{"formula": "Al(N(CH₃)₂)2(ads) + CuCl(ads) → Al(N(CH₃)₂)2Cl(ads) + Cu(ads) on θ-CuAl₂(101) with mixed Al/Cu termination", "xc": "RPBE//rev-vdW-DF2", "remark": "this method puts whole depositions too far uphill", "ΔE of reaction with adsorbates at infinite separation [eV]": -0.60}
{"formula": "the reaction Hf(N(CH3)2)(NH2)(Cp)* → Hf(HN(CH3)2)Cp(NH)* on Hf/N-terminated HfN(100)", "xc": "RPBE//rev-vdW-DF2", "remark": "this method puts whole depositions too far uphill", "ΔE of reaction with adsorbates at infinite separation [eV]": 1.09}